Simulation summary

At the r²SCAN+rVV10 level, Si₂H₆ on an AlN(0001) slab with NH₂ on three out of four top Al atoms and NH₃ on the others (1.00 intact molecules per nm²) (remark: the slab has an unscreened polarization field) shows a shortest nonbonded Si···H distance between adsorbate Si and surface H of 3.11 Å, a largest Si-Si bond length change upon adsorption of 0.010 Å and a largest Si-H bond length change, adsorbed minus free molecule of 0.002 Å.